DFT results

fcc Cu(111) / Y-terminated C15 Al2Y(111) junction, lower crystal first, 19:4 ratio of surface cells, max. strain 0.4%, 23° between close-packed directions of adjacent crystals / r2SCAN (remark: an idealized interface) / interlayer spacing between the lower Cu and the upper Al2Y 1.10 Å / shortest interfacial Cu–Al bond length, lower Cu to upper Al2Y 2.47 Å / shortest interfacial Cu–Y bond length, lower Cu to upper Al2Y 2.84 Å
the bcc Mo(110) / 1 atomic plane of bcc Ta(110) / bcc Mo(110) junction, listed from the bottom up, strained by up to 3.1%, close-packed rows parallel / r2SCAN (remark: an idealized interface) / vertical distance between the facing atomic planes of Ta and the Mo below it 2.28 Å / shortest distance from atoms of the lower Mo slab to atoms of the Ta layer 2.79 Å
fcc Cu(111) / L12 Al3Lu(111) junction, lower crystal first, 16:3 ratio of surface cells, max. strain 0.4%, 30° between close-packed directions of adjacent crystals / r2SCAN (remark: an idealized interface) / interlayer spacing between the lower Cu and the upper Al3Lu 2.19 Å / shortest interfacial Cu–Al bond length, lower Cu to upper Al3Lu 2.38 Å / shortest interfacial Cu–Lu bond length, lower Cu to upper Al3Lu 2.76 Å
the fcc Cu(111) / 1 atomic plane of hcp Ru(0001) / fcc Cu(111) junction, listed from the bottom up, matched at 13:12:13 surface cells, strained by up to 1.8%, each crystal's close-packed rows turned from the last one's by 16° then 16°, the two leads aligned / r2SCAN (remark: an idealized interface; a layer is distorted or partly rebuilt; a lower structure may exist) / interlayer distance between Ru and the upper Cu 2.18 Å / minimum interatomic distance d(Ru–Cu) from the Ru to the upper Cu 2.57 Å
C11b MoSi2(110) / 4 atomic planes of hcp Ru(0001) / C11b MoSi2(110) junction, listed bottom to top, 1:3:1 surface-cell match, strain ≤ 2.4%, close-packed rows parallel / r2SCAN (remark: an idealized interface) / interlayer spacing (between the lower MoSi2 and the Ru) 2.18 Å / shortest Si–Ru bond length across the MoSi2(bottom)/Ru interface 2.35 Å / shortest Mo–Ru bond length across the MoSi2(bottom)/Ru interface 2.70 Å
the CsCl-type IrAl(110) / 7 atomic planes of N-terminated rock-salt TaN(111) / CsCl-type IrAl(110) junction, listed from the bottom up, matched at 8:12:8 surface cells, strained by up to 3.2%, each crystal's close-packed rows turned from the last one's by 7° then 7° / r2SCAN (remark: an idealized interface; a layer is distorted or partly rebuilt; a lower structure may exist) / interlayer distance between the lower IrAl and TaN 1.97 Å / shortest interfacial Al-N distance, bottom IrAl to TaN 1.93 Å / shortest interfacial Al-Ta distance, bottom IrAl to TaN 2.90 Å / shortest interfacial Ir-N distance, bottom IrAl to TaN 2.14 Å / shortest interfacial Ir-Ta distance, bottom IrAl to TaN 2.70 Å
junction with 6 atomic layers of NaCl-type TiN(001) sandwiched between bcc W(110) electrodes, layers named in order from the bottom, domain matching 15:12:15 in surface cells, strain within 2.2%, close-packed rows offset in azimuth by 8° then 8° relative to the preceding layer / r2SCAN (remark: an idealized interface) / interplanar separation across the lower W/TiN interface 2.09 Å / shortest interfacial W-N distance, bottom W to TiN 2.12 Å / shortest interfacial W-Ti distance, bottom W to TiN 2.65 Å
C40 NbSi2(0001) / 4 atomic planes of hcp Ru(0001) / C40 NbSi2(0001) junction, listed bottom to top, 1:3:1 surface-cell match, strain ≤ 1.6%, close-packed rows parallel / r2SCAN (remark: an idealized interface) / interlayer spacing (between the lower NbSi2 and the Ru) 2.11 Å / shortest Si–Ru bond length across the NbSi2(bottom)/Ru interface 2.37 Å / shortest Nb–Ru bond length across the NbSi2(bottom)/Ru interface 2.67 Å
the fcc Rh(111) / 7 atomic planes of Ta-terminated rock-salt TaN(111) / fcc Cu(111) junction, listed from the bottom up, matched at 12:9:13 surface cells, strained by up to 1.2%, each crystal's close-packed rows turned from the last one's by 30° then 14° / r2SCAN (remark: an idealized interface; a layer is distorted or partly rebuilt; a lower structure may exist) / interlayer spacing between the TaN and the upper Cu 2.20 Å / minimum N-Cu distance at the interface between the TaN and the upper Cu 3.37 Å / minimum Ta-Cu distance at the interface between the TaN and the upper Cu 2.45 Å
the bcc W(110) / L12 Al3Sc(111) junction, listed from the bottom up, matched at 12:3 surface cells, strained by up to 2.6%, close-packed rows parallel / r2SCAN (remark: an idealized interface) / interlayer spacing between the lower W and the upper Al3Sc 2.28 Å / shortest interfacial W–Al bond length, lower W to upper Al3Sc 2.66 Å / shortest interfacial W–Sc bond length, lower W to upper Al3Sc 2.83 Å
N-terminated rock-salt TaN(111) / MnP-type NiSi(010) junction, lower crystal first, 10:3 ratio of surface cells, max. strain 1.7%, 7° between close-packed directions of adjacent crystals / r2SCAN (remark: an idealized interface) / interlayer spacing (between the lower TaN and the upper NiSi) 1.72 Å / distance of closest approach between N atoms of TaN and Si atoms of the NiSi on top of it 1.77 Å / distance of closest approach between N atoms of TaN and Ni atoms of the NiSi on top of it 1.90 Å / distance of closest approach between Ta atoms of TaN and Si atoms of the NiSi on top of it 2.90 Å / distance of closest approach between Ta atoms of TaN and Ni atoms of the NiSi on top of it 2.95 Å
the hcp Ru(0001) / one sheet of 2H-TaS2 / hcp Ru(0001) junction, listed from the bottom up, matched at 13:9:13 surface cells, strained by up to 1.3%, each crystal's close-packed rows turned from the last one's by 14° then 14°, taking the sheet's zigzag rows / r²SCAN+rVV10 (remark: an idealized interface) / interlayer spacing (between the 2H-TaS2 and the upper Ru) 2.22 Å / shortest S-Ru distance (between the 2H-TaS2 and the upper Ru) 2.36 Å / shortest Ta-Ru distance (between the 2H-TaS2 and the upper Ru) 3.78 Å